DFT results

r2SCAN meta-GGA run on Ag3CuAl3 (I4mm), Co substituting for Ag (next to 4 Ag, 5 Al and 4 Cu), 1 in 15 finished: density of electronic states g(E) within roughly 0.4 eV on either side of the Fermi level = 0.247 states/eV per atom
EV93 run on In9Ag2Sr3 (C2/m), neutral antisite In on the Sr sublattice (17-fold site), 28-atom cell finished: density of electronic states g(E) within roughly 0.4 eV on either side of the Fermi level = 0.328 states/eV per atom
r2SCAN meta-GGA run on Ti2Nb2CN3 (P4mm), P substituting for N (site 3 of 3), 1 in 12 finished: density of electronic states g(E) within roughly 0.4 eV on either side of the Fermi level = 0.450 states/eV per atom
r2SCAN+SOC run on HfZrO (P21/c), Ti substituting for Zr, 1 in 8 finished: density of electronic states g(E) within roughly 0.4 eV on either side of the Fermi level = 0.365 states/eV per atom
OFR2 run on Sc8ZrN6 (R-3), O substituting for N, 16.7% O (remark: doubtful: the average over energy may be far from the value at the Fermi level itself, and can even change the other way) finished: density of electronic states g(E) within roughly 0.4 eV on either side of the Fermi level = 0.435 states/eV per atom
HSE06 hybrid DFT run on Pb3Sn2HgTe6 (Pm), Bi substituting for Pb (site 2 of 3), 1 in 6 finished: density of electronic states g(E) within roughly 0.4 eV on either side of the Fermi level = 0.154 states/eV per atom
HSE06 hybrid DFT run on AlNb (P4/nmm) finished: density of electronic states g(E) within roughly 0.4 eV on either side of the Fermi level = 0.471 states/eV per atom
DFT-LDA run on RuMoV2 (P4/mmm) finished: density of electronic states g(E) within roughly 0.4 eV on either side of the Fermi level = 0.712 states/eV per atom
DFT (PBEsol) run on MoTaSi2C4 (P3m1), Ga-on-Mo substitution, 1 in 4 finished: density of electronic states g(E) within roughly 0.4 eV on either side of the Fermi level = 0.355 states/eV per atom
r2SCAN meta-GGA run on Mg3Ir2RhIn3 (P-62m), neutral B interstitial, 27-atom cell finished: density of electronic states g(E) within roughly 0.4 eV on either side of the Fermi level = 0.375 states/eV per atom
DFT (PBEsol) run on InAg5Ca (I-4m2), neutral He interstitial defect, 28-atom cell finished: density of electronic states g(E) within roughly 0.4 eV on either side of the Fermi level = 0.358 states/eV per atom
vdW-DF3-opt1 run on Mo5Ge3C (P63/mcm) finished: density of electronic states g(E) within roughly 0.4 eV on either side of the Fermi level = 0.746 states/eV per atom
DFT-LDA run on Zr3Li (I4/mmm), Hf-on-Li substitution, 1 in 8 finished: density of electronic states g(E) within roughly 0.4 eV on either side of the Fermi level = 1.104 states/eV per atom
HSE06 hybrid DFT run on YbNaCs2Cl6 (Fm-3m) finished: density of electronic states g(E) within roughly 0.4 eV on either side of the Fermi level = 0.864 states/eV per atom
HSE06 hybrid DFT run on Zn3Sr3SiGe2 (R32) finished: density of electronic states g(E) within roughly 0.4 eV on either side of the Fermi level = 0.243 states/eV per atom, Hill shear modulus = 36.99 GPa, Young's modulus (Voigt–Reuss–Hill average) = 88.73 GPa, largest normal-mode wavenumber at the simulation cell's Brillouin-zone center = 299.0 1/cm, mixing energy relative to SrZnSi and SrZnGe in the P-6m2 structure = -0.095 meV atom⁻¹, νH = 0.199
r2SCAN+rVV10 run on CoRuY2Si2 (P-4m2), neutral antisite Si on the Co sublattice, 24-atom cell finished: density of electronic states g(E) within roughly 0.4 eV on either side of the Fermi level = 0.601 states/eV per atom